First-principles data

ordered TiSi₀.₅Ge₀.₅ (C2/m), arsenic-for-silicon substitution, x_As = 12.5%
functional: DFT (PBEsol)
density of states N(E) averaged over approximately E_F ± 0.4 eV: 0.604 states/eV per atom

SrZn13 (Fm-3c), Au substituting for Zn (12-fold site), 1 in 26
functional: DFT (PBEsol)
density of states N(E) averaged over approximately E_F ± 0.4 eV: 0.160 states/eV per atom